Simulation summary

triclinic Cu3Mn2O8 (space group P-1, #2) by r2SCAN+U -> energy separation to the next valence band of the same spin 0.01 eV
RaYbAgSe3 (space group Cmcm) by r2SCAN+rVV10 -> principal component of the electric field gradient at the silver site -2.62 ×10²¹ V/m², (Vxx − Vyy)/Vzz at the Ag site 0.32, principal component of the electric field gradient at the radium site 5.01 ×10²¹ V/m², (Vxx − Vyy)/Vzz at the Ra site 0.29
rhombohedral La2C (space group R-3m, #166) by r2SCAN+rVV10 -> ħω_p (intraband, unscreened) 3.52 eV, lowest principal unscreened plasma frequency 2.53 eV, lowest plasmon energy 11.81 eV, solar absorptance αs (opaque) 52 %, visible light transmission (VLT) through a 10 nm film 26 %, spectral width of the hyperbolic regime 0.00 eV
BaPdO2 (space group Cmcm) by r2SCAN + spin-orbit coupling -> SOC-induced valence-band spin splitting 0.00 meV, coefficient α of the SOC-induced valence-band spin splitting 0.00 eV Å, spin splitting ΔCB 0.00 meV, k-linear conduction-band spin-splitting coefficient 0.00 eV Å
tetragonal Sr2Pt4AgSn3 (space group P-4m2, #115) by DFT-r2SCAN -> volume per atom 22.8 Å³ per atom
Ca2PaIr2 (space group C2/c) by DFT-r2SCAN -> ħω_p (intraband, unscreened) 1.99 eV, lowest principal unscreened plasma frequency 1.64 eV, lowest plasmon energy 13.32 eV, solar absorptance αs (opaque) 50 %, visible light transmission (VLT) through a 10 nm film 27 %, spectral width of the hyperbolic regime 0.00 eV
silver hollandite (AgMn4O8) by r2SCAN+U -> dNN(Mn–O) 1.88 Å, dNN(Ag–O) 2.43 Å
tetragonal Cu2NiSbS4 (space group I-42m, #121) by DFT-r2SCAN -> dNN(Ni–S) 2.22 Å, dNN(Cu–S) 2.30 Å, dNN(Sb–S) 2.49 Å